Calculated properties

Formula	Space group	Case	Functional	Result
GeH4	P212121, no. 19	-	LDA	median of the energy distribution of optical transitions 7.797 eV
AlB2N2P	P3m1, no. 156	-	OFR2	median of the energy distribution of optical transitions 7.473 eV
cotunnite HfO2	Pnma, no. 62	+1% axial strain in the [010] direction	r2SCAN	median of the energy distribution of optical transitions 9.461 eV; strain energy 0.875 meV atom⁻¹; σ_uniaxial (tensile > 0) 2.910 GPa
4H-S2Sn	P63mc, no. 186	-1% axial strain in the [11-20] direction	HSE06+BSE	median of the energy distribution of optical transitions 5.516 eV
BSe	P-3m1	-	SCAN+rVV10	median of the energy distribution of optical transitions 6.479 eV
rhombohedral Ba2BiO6Sb	-	(0001) biaxial strain, ε = -0.5%	PBEsol	median of the energy distribution of optical transitions 6.725 eV; strain energy 0.623 meV atom⁻¹; average in-plane normal stress (+ tensile, − compressive) -1.107 GPa
GeIn2MgO5	P3m1, no. 156	-	r2SCAN+rVV10	median of the energy distribution of optical transitions 6.115 eV
SiSe2	Ibam	at 6 GPa	DSH	median of the energy distribution of optical transitions 7.075 eV
P4S3Se2	C2/c, no. 15	constrained to the As4Se2S3 lattice	rev-vdW-DF2	median of the energy distribution of optical transitions 3.674 eV
CoH6NaRb2	P-3m1, no. 164	[0001], [1-100] shear strain component = +3.6%	PBEsol	median of the energy distribution of optical transitions 5.806 eV; strain energy 0.309 meV atom⁻¹; stress in shear 0.163 GPa
BaSn2O3	C2/c	at 2 GPa	G0W0+BSE	median of the energy distribution of optical transitions 5.098 eV
Al2MgO6Sn	P-3m1, no. 164	pressurized to 6 GPa	SCAN+rVV10	median of the energy distribution of optical transitions 10.61 eV
anatase O2Ti	I41/amd, no. 141	-	MS0	median of the energy distribution of optical transitions 6.087 eV
Ba2MgO6Se	Fm-3m, no. 225	-	LDA	median of the energy distribution of optical transitions 8.966 eV
KScC2O6	R-3	-	PBEsol	median of the energy distribution of optical transitions 9.372 eV
O12PbSnSr8	R-3, no. 148	+2% axial strain in the [11-20] direction	mBJ	median of the energy distribution of optical transitions 9.511 eV
PtS6Zr2	P-31m, no. 162	(0001) biaxial strain, ε = -1%	r2SCAN+D3(BJ)	median of the energy distribution of optical transitions 3.583 eV; strain energy 1.960 meV atom⁻¹; average in-plane normal stress (+ tensile, − compressive) -1.381 GPa
chalcopyrite CdGeP2	I-42d, no. 122	(110) biaxial strain, ε = +2.4%	PBEsol	median of the energy distribution of optical transitions 3.280 eV; strain energy 10.92 meV atom⁻¹; average in-plane normal stress (+ tensile, − compressive) 3.290 GPa
BaPb2Te3	P-3m1	+1% biaxial strain in the (0001) plane	G0W0+BSE	median of the energy distribution of optical transitions 3.161 eV
Ca2HgO2I2	C2/m	-	HLE17	median of the energy distribution of optical transitions 6.898 eV
PbTe	P63/mmc, no. 194	+1% axial strain in the [0001] direction	HSE06+BSE	median of the energy distribution of optical transitions 2.412 eV
AsLi3O4	P-43n, no. 218	(001) biaxial strain, ε = +1.5%	LAK	median of the energy distribution of optical transitions 11.32 eV
Cs2TlRhF6	Fm-3m	-	r2SCAN	median of the energy distribution of optical transitions 8.483 eV
ordered Hf0.25Zr0.75O2	I-42m, no. 121	(100) biaxial strain, ε = +1.5%	TPSS	median of the energy distribution of optical transitions 8.101 eV; strain energy 5.833 meV atom⁻¹; average in-plane normal stress (+ tensile, − compressive) 5.594 GPa